According to revTPSS, Mn2PBr [P3m1] (remark: doubtful) has a density of states N(E) averaged over approximately EF ± 0.2 eV of 0.435 states/eV per atom and a spin polarization near the Fermi level of -49.11 %.
At the LDA level, monoclinic Pt3S2Se4 [Cm] (-1% [001] uniaxial strain) shows a maximum first-shell bond length around sulfur of 2.409 Å and a mean transverse normal strain of 0.281 %.
At the PBE+D3 level, trigonal Al3AsPSb [P3m1] (remark: doubtful) shows a me* of 0.33 m₀.
According to GGA-PBEsol, tetragonal N2Rb [I4/mmm] (with the lattice vectors of CsN2) has a density of states N(E) averaged over approximately EF ± 0.2 eV of 0.806 states/eV per atom and a Fermi velocity averaged over the Fermi surface of 2.781 10⁵ m/s.
According to SevenNet-l3i5+D3(BJ) (machine-learned potential), rhombohedral AlO6Y3 [R3] has an E_form of -3.40 eV atom⁻¹.
According to GGA-PBE, tetragonal BaCaO6Ti2 [P4/mmm] has a theoretical Eg of 1.77 eV.
According to r²SCAN, cubic GeTa [F-43m] has a volume per atom of 24.7 A^3/atom.
According to GGA-PBEsol, cubic BiLi3 ((001)-plane biaxial strain: +2.4%, cell clamped out of plane) has a me* of 0.35 m₀.
According to GGA-PBE, tetragonal Ge2SiSn [I-42d] (+2% [001] uniaxial strain) has a total energy per atom referenced to zero strain of 2.374 meV/atom and a σ (uniaxial, tension positive) of 1.523 GPa.
At the GGA-PBEsol level, cubic O6PbSnTi2 [Fm-3m] shows a volume per atom of 12.0 A^3/atom.
At the r²SCAN level, monoclinic Ge4SeSnTe4 [Cm] (biaxially strained by -2% in the (010) plane) shows a maximum first-shell bond length around tellurium of 3.301 Å and a lattice strain perpendicular to the (010) planes of 0.896 %.
According to HSE06@PBE, trigonal SeTeZn2 [P3m1] (+3% [1-100]/[0001] shear strain) has a theoretical Eg of 1.35 eV. Experiment gives unstrained ZnSe0.5Te0.5 (alloy, F-43m) a band gap of 2.12 eV.
According to MACE-MPA-0 (machine-learned potential), rhombohedral F2HNa [R-3m] (-1.2% [0001] uniaxial strain) (remark: without LO-TO splitting) has a highest-frequency Γ mode without LO–TO splitting of 1586 1/cm. In experiments on unstrained F2HNa (R-3m), the highest zone-centre phonon is 1500 cm⁻¹ (A2u, HF2 asymmetric stretch, broad band, vibrational and neutron spectroscopy).
At the r2SCAN0 level, tetragonal Hf2LaNaO6 [P4/mmm] shows a theoretical lowest direct bandgap of 6.513 eV.
According to SevenNet-l3i5 (machine-learned potential), Zn5STe4 [R3m] has a volume per atom of 27.7 A^3/atom.
According to GGA-PBEsol, orthorhombic CoMn [Cmmm] (external pressure of 6 GPa) has a density of states N(E) averaged over approximately EF ± 0.2 eV of 1.609 states/eV per atom, a Fermi velocity averaged over the Fermi surface of 2.559 10⁵ m/s, a spin polarization near the Fermi level of 2.38 % and a maximum local spin moment of 1.587 μ_B.
At the GGA-PBEsol level, rhombohedral C5Pb2Si3 [R3m] shows an E_form of 0.67 eV atom⁻¹.
At the GGA-PBE level, SrGeTeS6 [P-31m] shows a volume per atom of 25.6 A^3/atom.
According to LDA, trigonal Mo2S3Se [P-3m1] (remark: doubtful: it includes the strain energy of another functional's geometry) has an energy difference ΔE with respect to the P3m1 ordered configuration of 1.287 meV/atom.
According to PET-OMAD-S (machine-learned potential), cubic AlCo [P2_13] has a volume per atom of 11.7 A^3/atom.
According to GGA-PBE, monoclinic In6S7 [P2_1/m] (remark: doubtful: it includes the strain energy of another functional's geometry) has an E_form of -0.53 eV atom⁻¹.
At the PW91 level, hexagonal NaZn2 [P6/mmm] shows a density of states N(E) averaged over approximately EF ± 0.2 eV of 0.348 states/eV per atom.
According to BLYP, In3Al2PSb4 [R3m] has a theoretical Eg of 0.00 eV.
At the r²SCAN level, orthorhombic CrGe2Hg2 [Imm2] shows a total magnetic moment per atom of 0.79 μB/atom.